Task: estimate the GGA-PBEsol result for Y2GaAlO6 [P-6m2].
Answer: average electron effective mass 0.44 m_0

Q: What does GGA-PBE give for trigonal ordered In0.625Al0.375N [No. 156] (+0.8% (0001) biaxial strain)?
A: The average electron effective mass is 0.08 m_0.

Task: estimate the GGA-PBEsol result for magnesite (MgCO3).
Answer: average electron effective mass 1.14 m_0

Q: What does GGA-PBEsol give for Y2PbZrO6 [R32]?
A: The average electron effective mass is 0.94 m_0.

Task: estimate the RPBE result for anatase (TiO2) (-0.5% (110) biaxial strain).
Answer: average electron effective mass 0.61 m_0
Experiment gives unstrained TiO2 (anatase, I41/amd) an electron mass of 1 m_e (approximate).

Q: What does GGA-PBEsol give for an ultrathin sheet of ordered Hf0.5Zr0.5Se2 (remark: doubtful)?
A: The average electron effective mass is 0.28 m_0.

Q: What does MS2 give for tetragonal BaPbSn2O6 [No. 123]?
A: The average electron effective mass is 0.25 m_0.

Q: What does PBEsol+D3(BJ) give for trigonal Ga2AlAs3 [No. 156] (+2.4% (0001) biaxial strain)?
A: The average electron effective mass is 0.05 m_0.

Task: estimate the r2SCAN meta-GGA result for Ca3PCl3 perovskite (lattice fixed to that of Ca3AsCl3).
Answer: average electron effective mass 0.48 m_0

Q: What does optB88-vdW give for rhombohedral Y2PbSnO6 [No. 155]?
A: The average electron effective mass is 8.49 m_0.

Q: What does PBE+D3(BJ) give for rhombohedral Mg2PI [No. 160]?
A: The average electron effective mass is 0.19 m_0.

Task: estimate the GGA-PBEsol result for trigonal InAl2P2As [No. 156].
Answer: average electron effective mass 0.34 m_0

Q: What does r2SCAN+D4 give for rhombohedral perovskite BiAlO3 (ε_biax = -2.25% in the (0001) plane, all other strains zero)?
A: The average electron effective mass is 0.35 m_0.

Q: What does PW91 give for cubic ZrO2 [Fm-3m]?
A: The average electron effective mass is 0.81 m_0.

Task: estimate the rVV10 result for tetragonal BaSnBr4 [No. 129].
Answer: average electron effective mass 0.56 m_0

Task: estimate the DFT-LDA result for gamma-CuI [F-43m].
Answer: average electron effective mass 0.13 m_0
In experiments on CuI (F-43m), the electron mass is 0.3 m_e (γ, zincblende).

Q: What does DFT-LDA give for tetragonal MgGeO2 [No. 99]?
A: The average electron effective mass is 0.78 m_0.

Task: estimate the DFT-LDA result for zinc-blende ZnS [F-43m].
Answer: average electron effective mass 0.17 m_0
Measurements on it find an electron mass of 0.3 m_e (zincblende, 298 K).

Q: What does GGA-PBEsol give for tetragonal Ba3ZrSn2O9 [No. 123]?
A: The average electron effective mass is 0.25 m_0.

Q: What does revPBE give for Pb2AlBiO6 [Fm-3m] (at 12 GPa)?
A: The average electron effective mass is 0.24 m_0.

Task: estimate the r2SCAN+D3(BJ) result for orthorhombic Ta2O5 [No. 59] (ε_biax = -1.5% in the (100) plane, all other strains zero).
Answer: average electron effective mass 0.44 m_0

Task: estimate the optB88-vdW result for trigonal ordered Hf0.25Zr0.25Ti0.5S2 [No. 156] (remark: doubtful: the gap is so narrow that the bands may be inverted).
Answer: average electron effective mass 0.84 m_0

Q: What does GGA-PBE give for trigonal ordered Ga0.75Al0.25As [No. 156]?
A: The average electron effective mass is 0.03 m_0.

Q: What does GGA-PBEsol give for rhombohedral ordered Sc0.4In0.4Ga0.2N [No. 160] (+1% (0001) biaxial strain)?
A: The average electron effective mass is 0.35 m_0.

Task: estimate the LAK result for orthorhombic Pb3Zr2TiO9 [No. 38].
Answer: average electron effective mass 2.40 m_0

Task: estimate the GGA-PBEsol result for orthorhombic ZrGe3O8 [No. 21] (-1% (100) biaxial strain).
Answer: average electron effective mass 0.40 m_0

Task: estimate the GGA-PBE result for BaSrHf2O6 [P4/mmm] (+1% biaxial strain in the (001) plane).
Answer: average electron effective mass 0.49 m_0

Q: What does PBE+D3(BJ) give for rhombohedral AuInCl4 [No. 166]?
A: The average electron effective mass is 0.73 m_0.

Task: estimate the DFT-LDA result for beta-Cu2HgI4 [I-42m] (remark: doubtful: the gap is so narrow that the bands may be inverted).
Answer: average electron effective mass 0.11 m_0

Task: estimate the GFN1-xTB (tight binding) result for monoclinic SnSi5C6 [No. 5] (P = 5 GPa) (remark: doubtful).
Answer: average electron effective mass 0.43 m_0

Task: estimate the GGA-PBE result for rhombohedral ordered Cd0.5Zn0.5GeO3 [No. 146].
Answer: average electron effective mass 0.19 m_0

Q: What does TASK give for Zn2Cd2Se3Te [P3m1]?
A: The average electron effective mass is 0.16 m_0.